DFT results

At the HSE06+D3(BJ)//r²SCAN+rVV10 level, Ir_6/SiO2(101) (α-cristobalite, 4.9 NH2 nm⁻²) (lowest form found, unreacted with the surface) (remark: the same calculation in r2SCAN+rVV10 missed its lab check; may include a change of the surface itself; rests on an intact structure that is metastable against reacting with the surface; the surface is metastable, as it has a lower form) shows a fragmentation energy into adsorbed clusters of 4 and 2 atoms of 3.13 eV.
At the PBEsol level, Ru6 cluster adsorbed on monolayer WSe2 (lowest form found, unreacted with the surface) (remark: the same calculation in r2SCAN+rVV10 missed its lab check; rests on an intact structure that is metastable against reacting with the surface; its magnetic state differs between methods) shows a fragmentation energy into adsorbed clusters of 4 and 2 atoms of 4.14 eV.